DFT results

Q: What does RPBE + defect scattering theory give for Mg(Nb) in niobium trialuminide (Al3Nb) (space group I4/mmm) (tetragonal D0_22-ordered, space group I4/mmm (No. 139)) (remark: not checked against measurements; only the initial slope, as a whole at.% may add far less; may not be converged with the cell's size)?
A: The residual resistivity in the dilute limit (averaged over directions) is 129 μΩ cm per at.%.